[r2SCAN+U] NiScF6 [C2]: mass density = 3.85 g/cm³, energy relative to the most stable decomposition products = 47 meV atom⁻¹
[DFT (PBE)] CaMnSn [P4/nmm]: mass density = 4.79 g/cm³, energy relative to the most stable decomposition products = 134 meV atom⁻¹, cohesive energy (E_coh) = 3.30 eV/atom, electronic DOS g(EF) = 0.09 per eV per atom